Computed values

Task: estimate the r2SCAN on r2SCAN+rVV10 geometries result for a C atom (bonded to 3 F and C; C-F 1.35 Å, C-C 1.52 Å) of intact adsorbed hexafluoroacetylacetone (enol) on bare Ru(0001) (coverage 0.99 per nm²).
Answer: atoms-in-molecules (AIM) charge on C in the ground state 1.80 e, Q<sub>Bader</sub> of C (final state, incl. core-hole charge) 0.82 e and Bader electron gain ΔN of the adsorbate in response to core ionization (overestimates the transferred charge) 0.66

Task: estimate the r2SCAN on r2SCAN+rVV10 geometries result for a C atom (in C2H4O2; bonded to 2 O and C, and to Si of the surface) of reacted acetic acid (inserted into a surface Si-Si bond) on Si(100)-(2×1) with one NH<sub>2</sub> and one H coadsorbed on each dimer in a non-alternating arrangement along the row (coverage 0.85 per nm²) (remark: other products may be lower).
Answer: atoms-in-molecules (AIM) charge on C in the ground state 0.46 e, Q<sub>Bader</sub> of C (final state, incl. core-hole charge) -0.27 e and Bader electron gain ΔN of the adsorbate in response to core ionization (overestimates the transferred charge) 0.38

Task: estimate the r2SCAN on r2SCAN+rVV10 geometries result for a C atom (in C11H24N3Zr; bonded to 3 H and N; C-N 1.44 Å; one of 2 alike) of reacted ZrCp(NMe2)3 (turned into C11H24N3Zr (with H from the slab, on O)) on amorphous SiO<sub>2</sub> bearing 4.1 OH groups per square nanometer (coverage 0.69 per nm²) (remark: one small patch, and a learned potential made the glass; the surface is metastable, as it has a lower form; other products may be lower).
Answer: atoms-in-molecules (AIM) charge on C in the ground state 0.43 e, Q<sub>Bader</sub> of C (final state, incl. core-hole charge) -0.71 e, Bader electron gain ΔN of the adsorbate in response to core ionization (overestimates the transferred charge) 0.06 and initial-state C 1s CLS range over like atoms (max − min) 0.08 eV

Task: estimate the r2SCAN on r2SCAN+rVV10 geometries result for a C atom (bonded to 3 H and O) of intact adsorbed MeOH on pristine Rh(111) (coverage 1.01 per nm²).
Answer: atoms-in-molecules (AIM) charge on C in the ground state 0.40 e, Q<sub>Bader</sub> of C (final state, incl. core-hole charge) -0.65 e and Bader electron gain ΔN of the adsorbate in response to core ionization (overestimates the transferred charge) 0.39

Task: estimate the r2SCAN on r2SCAN+rVV10 geometries result for a C atom (in C8H25HfN4; bonded to 3 H and N; one of 8 alike) of reacted Hf(NMe2)4 (turned into C8H25HfN4 (with H from the slab, on O)) on 4H-SiC(0001) surface functionalized with one OH at each top-layer Si site (coverage 1.02 per nm²) (remark: an idealized termination; other products may be lower).
Answer: atoms-in-molecules (AIM) charge on C in the ground state 0.34 e, Q<sub>Bader</sub> of C (final state, incl. core-hole charge) -0.76 e, Bader electron gain ΔN of the adsorbate in response to core ionization (overestimates the transferred charge) 0.10 and initial-state C 1s CLS range over like atoms (max − min) 0.82 eV

Q: What does r2SCAN on r2SCAN+rVV10 geometries give for a C atom (bonded to 3 H and I) of intact adsorbed CH3I on pristine Cu(111) (coverage 1.14 per nm²)?
A: The atoms-in-molecules (AIM) charge on C in the ground state is -0.23 e, the Q<sub>Bader</sub> of C (final state, incl. core-hole charge) is -1.17 e and the Bader electron gain ΔN of the adsorbate in response to core ionization (overestimates the transferred charge) is 0.93.

Task: estimate the r2SCAN on r2SCAN+rVV10 geometries result for a C atom (bonded to 3 H and O) of intact adsorbed MeOH on bare GaAs(110) (coverage 0.74 per nm²).
Answer: atoms-in-molecules (AIM) charge on C in the ground state 0.37 e

Task: estimate the r2SCAN on r2SCAN+rVV10 geometries result for a C atom (in C6H18HfN3; bonded to 3 H and N; one of 6 alike) of the adsorbed product of the step O-H* + Hf(NMe2)4 → O-Hf(NMe2)3* + HNMe2 on hydroxyl-covered monoclinic HfO<sub>2</sub>(001) with a bridging OH density of 7.6 × 10¹⁴ cm⁻² (coverage 0.95 per nm²) (remark: the product may have lower forms).
Answer: atoms-in-molecules (AIM) charge on C in the ground state 0.39 e, Q<sub>Bader</sub> of C (final state, incl. core-hole charge) -0.75 e, Bader electron gain ΔN of the adsorbate in response to core ionization (overestimates the transferred charge) 0.15 and initial-state C 1s CLS range over like atoms (max − min) 0.46 eV

Task: estimate the r2SCAN on r2SCAN+rVV10 geometries result for a C atom (in C5H3F6O2; bonded to 2 C and O) of reacted hexafluoroacetylacetone (enol) (turned into C5H3F6O2 (with H from the slab, on Si)) on Si0.5Ge0.5(100)-(2×1), with one H on each dimer atom (coverage 0.82 per nm²) (remark: one random arrangement of the alloy; other products may be lower).
Answer: atoms-in-molecules (AIM) charge on C in the ground state 0.71 e, Q<sub>Bader</sub> of C (final state, incl. core-hole charge) -0.53 e and Bader electron gain ΔN of the adsorbate in response to core ionization (overestimates the transferred charge) 0.11

Q: What does r2SCAN on r2SCAN+rVV10 geometries give for a C atom (in C6H6N; bonded to N and 2 C) of the adsorbed product of the step OH* + aniline → NHPh* + H2O on hydroxylated β-Ga2O3(010), with 5.8 terminal OH and 5.8 bridging OH per nm² (coverage 0.73 per nm²) (remark: the product may have lower forms)?
A: The atoms-in-molecules (AIM) charge on C in the ground state is 0.47 e, the Q<sub>Bader</sub> of C (final state, incl. core-hole charge) is -0.83 e and the Bader electron gain ΔN of the adsorbate in response to core ionization (overestimates the transferred charge) is 0.15.

Q: What does r2SCAN on r2SCAN+rVV10 geometries give for a C atom (in C9H17N2Zr; bonded to H, 2 C and Zr; one of 5 alike) of the adsorbed product of the step O-H* + ZrCp(NMe2)3 → O-Zr(C5H5)(NMe2)2* + HNMe2 on hydroxylated α-Al2O3(0001), with 15.3 bridging OH per nm² (coverage 0.73 per nm²) (remark: the product may have lower forms)?
A: The atoms-in-molecules (AIM) charge on C in the ground state is -0.13 e, the Q<sub>Bader</sub> of C (final state, incl. core-hole charge) is -1.29 e, the Bader electron gain ΔN of the adsorbate in response to core ionization (overestimates the transferred charge) is 0.14 and the initial-state C 1s CLS range over like atoms (max − min) is 0.12 eV.

Q: What does r2SCAN on r2SCAN+rVV10 geometries give for a C atom (bonded to H and 2 C, and to Mo of the surface; C-C 1.44 to 1.47 Å, C-surface Mo 2.15 Å) of intact adsorbed thiophene on pristine Mo(110) (coverage 0.89 per nm²) (remark: at best metastable, as a reacted form is lower)?
A: The atoms-in-molecules (AIM) charge on C in the ground state is -0.16 e, the Q<sub>Bader</sub> of C (final state, incl. core-hole charge) is -1.23 e and the Bader electron gain ΔN of the adsorbate in response to core ionization (overestimates the transferred charge) is 0.85.

Task: estimate the r2SCAN on r2SCAN+rVV10 geometries result for a C atom (in C3H8N; bonded to 3 H and N) of the adsorbed product of the step Hf(NEtMe)4 → Hf(NEtMe)3* + NEtMe* on bare (0001)-oriented β-Si<sub>3</sub>N<sub>4</sub> surface (coverage 0.67 per nm²) (remark: the surface is metastable, as it has a lower form; the product may have lower forms).
Answer: atoms-in-molecules (AIM) charge on C in the ground state 0.34 e, Q<sub>Bader</sub> of C (final state, incl. core-hole charge) -0.78 e and Bader electron gain ΔN of the adsorbate in response to core ionization (overestimates the transferred charge) 0.16

Task: estimate the DFT-r2SCAN result for a pair made of a C substitutional on O and a N substitutional on O in HZO (space group Pc) (polar orthorhombic phase, Hf and Zr in alternate (001) planes, charge -1, on the O site with 2 Hf at 2.12 to 2.24 Å and 2 Zr at 2.15 to 2.26 Å and the O site with 2 Zr at 2.04 to 2.16 Å and 1 Hf at 2.13 Å, atom: C with 1 N at 1.52 Å, 4 Zr at 2.21 to 2.88 Å and 2 Hf at 2.31 to 2.90 Å, part of the defect).
Answer: QTAIM atomic charge of C in the ground state -1.02 e

Task: estimate the r2SCAN on r2SCAN+rVV10 geometries result for a C atom (bonded to 3 H and C; C-C 1.53 Å) of intact adsorbed Ru(EtCp)2 on pristine Ir(111) (coverage 0.98 per nm²) (remark: partly dissociated, with a bond stretched by over 18%; at best metastable, as a reacted form is lower).
Answer: atoms-in-molecules (AIM) charge on C in the ground state 0.01 e

Q: What does r2SCAN on r2SCAN+rVV10 geometries give for a C atom (bonded to 2 N and C) of gaseous N,N'-diisopropylacetamidine (HiPr-amd) (isolated molecule)?
A: The atoms-in-molecules (AIM) charge on C in the ground state is 1.25 e and the Q<sub>Bader</sub> of C (final state, incl. core-hole charge) is -0.18 e.